DFT results

Calculations on NiRu in P4/mmm ([001], [100] shear strain component = +3%) with PBEsol yield a density of states N(E) averaged over approximately E<sub>F</sub> ± 0.2 eV of 1.367 states/eV per atom, an average Fermi velocity of 3.701 10⁵ m/s, an energy relative to the unstrained structure of 6.516 meV atom⁻¹ and a stress in shear of 5.887 GPa.
With PBE, we obtain for WNbO<sub>4</sub> in Cmmm (under biaxial strain of +3% in the (001) plane, other dimensions fixed) a density of states N(E) averaged over approximately E<sub>F</sub> ± 0.2 eV of 0.534 states/eV per atom, an energy relative to the unstrained structure of 38.40 meV atom⁻¹ and an average in-plane normal stress (+ tensile, − compressive) of 16.32 GPa.
Calculations on a sheet of Re2Se3S (on the lattice of Ta2Se3S) with revPBE yield a density of states N(E) averaged over approximately E<sub>F</sub> ± 0.2 eV of 0.690 states/eV per atom, a spin polarisation near the Fermi level of 10.51 % and a max. atomic spin moment m<sub>s</sub> of 0.184 μB.
With MS2, we obtain for W<sub>2</sub>TaTiN<sub>4</sub> in P2/m (2.5 GPa) a density of states N(E) averaged over approximately E<sub>F</sub> ± 0.2 eV of 0.515 states/eV per atom.